Mo₃Co₃Al₂ [R32] was studied in DFT (r2SCAN), where its mean atomic volume equals 13 Å3/atom.